Calculated properties

According to MS2, SnGeTe3 [P-31m] has a density of states within about 0.2 eV of the Fermi energy of 0.372 states/eV per atom.